DFT results

- GaTaCl<sub>6</sub> (R3): r²SCAN+rVV10 ΔE<sub>f</sub> -1.45 eV atom⁻¹
- Fe<sub>2</sub>MnSb (Fm-3m): r²SCAN ΔE<sub>f</sub> 0.22 eV atom⁻¹
- SbO2F (P21/c): PBEsol ΔE<sub>f</sub> -1.59 eV atom⁻¹
- Cs<sub>2</sub>PdIrO<sub>4</sub> (Amm2): r²SCAN ΔE<sub>f</sub> -1.10 eV atom⁻¹
- Bi<sub>2</sub>O<sub>3</sub> (R-3c): rev-vdW-DF2 ΔE<sub>f</sub> -1.29 eV atom⁻¹; vs experimental value: Bi2O3 (monoclinic, P21/c): formation enthalpy = -574 kJ/mol (298 K)
- NiCr<sub>2</sub>S<sub>4</sub> (I4<sub>1</sub>/amd): r²SCAN+rVV10 ΔE<sub>f</sub> -0.90 eV atom⁻¹
- Cd(OH)Cl (P63mc): r²SCAN+rVV10 ΔE<sub>f</sub> -1.33 eV atom⁻¹; vs experimental value: formation enthalpy = -119 kcal/mol (298 K)
- Tl2PdI4Cl2 (Pc): r²SCAN+rVV10 ΔE<sub>f</sub> -0.60 eV atom⁻¹
- CeMgIrIn<sub>3</sub> (Cmcm): r²SCAN ΔE<sub>f</sub> -0.48 eV atom⁻¹
- La<sub>3</sub>Al (Pmmn): r²SCAN ΔE<sub>f</sub> -0.23 eV atom⁻¹
- HfOsGe (P-62m): r²SCAN ΔE<sub>f</sub> -0.64 eV atom⁻¹
- ThCoAl<sub>2</sub>P (I4mm): r²SCAN ΔE<sub>f</sub> -0.80 eV atom⁻¹